r2SCAN on HSE06 geometries predicts that substitutional Tc on the Zr site in baddeleyite (zirconia) (charge -3, spin 1, about C1 symmetry, nucleus: O with 3 Zr at 2.06 to 2.14 Å, 3.06 Å from the atom with the most spin) (remark: this charge is never the stable one; the ground state is unsure; in a test radical the isotropic part was over 25% off the all-electron value) has an isotropic ¹⁷O hyperfine coupling a of -2.78 MHz and an axial ¹⁷O hyperfine coupling b (A∥ = a + 2b) of -0.68 MHz. PBEsol on HSE06 geometries gives a Si–S defect pair (Si_Hf–S_O) in m-hafnium oxide (charge -1, spin 1/2, on the O site with 4 Hf at a mean 2.20 Å, about C1 symmetry, nucleus: O with 1 Si at 1.70 Å and 2 Hf at 2.12 to 2.13 Å, 1.7 Å from the atom with the most spin) (remark: this charge is never the stable one) an isotropic ¹⁷O hyperfine coupling a of -46.0 MHz, an axial ¹⁷O hyperfine coupling b (A∥ = a + 2b) of -5.78 MHz, a quadrupole coupling eQVzz/h of ¹⁷O of 2.26 MHz and a net spin on the atom (in its Voronoi cell) of 0.043 electrons.